GaMg₆O₈ in Fm3̄m, neutral vacant Mg site (Va_Mg), vs. pure elements, 30 atoms/cell by r²SCAN-L (remark: doubtful: it includes the strain energy of another functional's geometry) -> energy of formation 8.9 eV
Al₅GaSb₆ in R3, neutral Sb-on-Ga antisite defect (Sb_Ga), vs. pure elements, 48 atoms/cell by r2SCAN -> energy of formation 1.9 eV
CoIrW₆ in Pm3̄, neutral vacant Co site (Va_Co), vs. pure elements, 32 atoms/cell by SevenNet-l3i5 (machine-learned potential) -> energy of formation 3.0 eV
CuNa₂CsO₂ in I4/mmm, neutral vacant Cs site (Va_Cs), vs. pure elements, 30 atoms/cell by r²SCAN+D4 -> energy of formation 1.5 eV
Al₂NiRh in P4/mmm, neutral Rh-on-Al antisite defect (Rh_Al) (site 1 of 2), vs. pure elements, 24 atoms/cell by HSE06 (remark: doubtful: it includes the strain energy of another functional's geometry) -> energy of formation 1.9 eV
Al₃Nb₂Hf₄C₃ in C2/c, neutral vacant Hf site (Va_Hf) (site 1 of 2), vs. pure elements, 24 atoms/cell by optB88-vdW (remark: doubtful: it includes the strain energy of another functional's geometry) -> energy of formation 4.9 eV
SnNi₁₄Mn in P4/mmm, neutral vacant Ni site (Va_Ni) (site 2 of 5), vs. pure elements, 32 atoms/cell by PBEsol -> energy of formation 1.6 eV
CoTiSi in P4/nmm, neutral Si-on-Co antisite defect (Si_Co), vs. pure elements, 24 atoms/cell by r2SCAN -> energy of formation 0.4 eV
Nb3Co in Pm-3n, neutral Co vacancy, 32-atom cell, Nb-rich by PBEsol -> energy of formation 3.3 eV
Mo₂W₂STe₇ in P3m1, neutral vacant Te site (Va_Te) (site 6 of 7), vs. pure elements, 36 atoms/cell by PBEsol (remark: doubtful: it includes the strain energy of another functional's geometry) -> energy of formation 2.0 eV
shandite Sn₂Co₃S₂, neutral vacant Sn site (Va_Sn) (6-fold site), vs. pure elements, 28 atoms/cell by WC (remark: doubtful: it includes the strain energy of another functional's geometry) -> energy of formation 2.1 eV
Bi₂RuSc₆ in P6̄2m, neutral Ru-on-Bi antisite defect (Ru_Bi), vs. pure elements, 27 atoms/cell by BEEF-vdW (remark: doubtful: it includes the strain energy of another functional's geometry) -> energy of formation 0.7 eV
Hf2MoGa5 in I4/mmm, neutral Mo vacancy, 32-atom cell, from the pure elements by r²SCAN+SOC (remark: doubtful: it includes the strain energy of another functional's geometry) -> energy of formation 0.1 eV
ZnCaGe in P6₃/mmc, neutral vacant Ca site (Va_Ca), vs. pure elements, 24 atoms/cell by r²SCAN+SOC -> energy of formation 3.5 eV
Zn₂Rh₃MgO₈ in R3̄m, neutral vacant O site (Va_O) (next to 3 Rh and 1 Zn), vs. pure elements, 28 atoms/cell by r2SCAN -> energy of formation 3.3 eV
PtBaP₂ in P2/m, neutral vacant Ba site (Va_Ba), vs. pure elements, 32 atoms/cell by vdW-DF2 (remark: doubtful: it includes the strain energy of another functional's geometry) -> energy of formation 3.0 eV